## Hf2SSe3 [C2/m]
r2SCAN results
remark: doubtful: it includes the strain energy of another functional's geometry
energy of formation: -1.61 eV per atom

## Al4Sb2AsP [P-42m], Cd substituting for Al, 1 in 16
PET-OMAD-S+D3(BJ) (machine-learned potential) results
substitution energy: 0.85 eV

## (110) GaP surface, 11.7 Å film
PBEsol results
electron affinity: 4.22 eV
experiment: electron affinity 3.45 eV (single crystal, (110) face, cleaved surface, approximate preliminary value, photoemission)

## P, Zn substituting for P in a sheet, 1 in 32
LDA results
work function: 6.00 eV

## monoclinic FeNbSe4 [Cm]
PBE+D3(BJ) results
mean spacing of the layers: 6.257 Å

## rhombohedral O3Y2 [R-3c], neutral yttrium-site vacancy (V_Y), 30-atom cell, O-rich
LDA results
remark: doubtful: it includes the strain energy of another functional's geometry
defect formation energy: 4.04 eV

## (11-20) rhombohedral FeNaO2 surface [R-3m], 7.1 Å film
LDA results
remark: doubtful
mean distance to the nearest neighbour: 1.956 Å
shortest distance between two atoms: 1.821 Å

## monoclinic Al4BaGe3SiZr [Pm]
vdW-DF-C09 results
volume: 21.4 Å³ per atom